Computed values

Formula	Space group	System	Method	Remark	Result
Al1 Co2 Si2	P3̄m1	scandium dopant on an aluminum site, 1/9 substitution	r2SCAN+rVV10	-	density of states within about 0.4 eV of the Fermi level 0.334 states/eV per atom
Zr3Ta3Al2C4	P3m1	neutral Zr vacancy (site 3 of 3), 36-atom cell	r²SCAN	-	density of states within about 0.4 eV of the Fermi level 0.301 states/eV per atom
Ag1 Pd14 Rh1	Amm2	neutral silver antisite on the palladium site (site 3 of 7), supercell size: 48 atoms	optPBE-vdW	-	density of states within about 0.4 eV of the Fermi level 1.656 states/eV per atom; net spin moment of the cell 0.058 μB; largest spin moment on one atom 0.007 μB
Sn2GeSi	P-6m2	In substituting for Si, 1 in 8	r²SCAN	-	density of states within about 0.4 eV of the Fermi level 0.108 states/eV per atom
Fe3 Ta2 Ti1	P4/mmm	ruthenium dopant on an iron site (14-fold site), 1/12 substitution	OFR2	-	density of states within about 0.4 eV of the Fermi level 0.685 states/eV per atom; spin polarisation near the Fermi level 60.30 %; net spin moment of the cell 7.233 μB; largest spin moment on one atom 1.247 μB
Ba4 P1 Sn1	P4/mmm	neutral tin-site vacancy, supercell size: 24 atoms	r2SCAN+SOC	-	density of states within about 0.4 eV of the Fermi level 0.682 states/eV per atom
Cr1 P1 Pd5	P4/mmm	carbon dopant on a phosphorus site, 1/4 substitution	WC	-	density of states within about 0.4 eV of the Fermi level 0.689 states/eV per atom; spin polarisation near the Fermi level 68.89 %; net spin moment of the cell 13.28 μB; largest spin moment on one atom 3.324 μB
Co1 Ir3 La2 Si4	P4̄m2	barium dopant on a lanthanum site, 1/6 substitution	PBEsol	doubtful: it relaxed to a cell whose proportions differ from the given one's by over 8%	density of states within about 0.4 eV of the Fermi level 0.518 states/eV per atom
D019 Ti3Sn	P63/mmc	-	r2SCAN-L	-	density of states within about 0.4 eV of the Fermi level 1.213 states/eV per atom
inverse perovskite Sc₃InN	-	-	PBEsol	-	density of states within about 0.4 eV of the Fermi level 0.462 states/eV per atom
Cu3 Rh1 Zr4	R3̄m	platinum dopant on a rhodium site, 1/4 substitution	r2SCAN+SOC	-	density of states within about 0.4 eV of the Fermi level 0.833 states/eV per atom
LiEuH3	Pm-3m	Al substituting for Li, 1 in 7	r²SCAN	-	density of states within about 0.4 eV of the Fermi level 0.132 states/eV per atom; spin polarisation near the Fermi level 87.67 %; net spin moment of the cell 50.98 μB; largest spin moment on one atom 6.921 μB
C15 CaRh₂	-	-	LAK	-	density of states within about 0.4 eV of the Fermi level 0.895 states/eV per atom
Ag5 Ba6 Pd1	C2/m	neutral silver-site vacancy (next to 4 Ag, 8 Ba and 2 Pd), supercell size: 36 atoms	WC	-	density of states within about 0.4 eV of the Fermi level 0.778 states/eV per atom
Al1 Ta6 W5	C2/m	-	r²SCAN	-	density of states within about 0.4 eV of the Fermi level 0.655 states/eV per atom
Ga2 Hf6 Ni1	P6̄2m	zirconium dopant on a hafnium site (14-fold site), 16.7% Zr doping	LAK	-	density of states within about 0.4 eV of the Fermi level 0.840 states/eV per atom